Simulation summary

| crystal | case | theory | remark | energy relative to bulk corundum (α phase, R-3c) and isolated H₂O at 0 K [meV per cation] |
|---|---|---|---|---|
| unsupported (0001) slab of corundum-type α-Al₂O₃ (space group R-3c) containing 8 cation layers | indices for (a, b, c) = (4.8, 4.8, 13.0) Å, 3 H₂O(ads) per 20 Å² on each side | r²SCAN+rVV10 | not checked against measurements | -112.7 |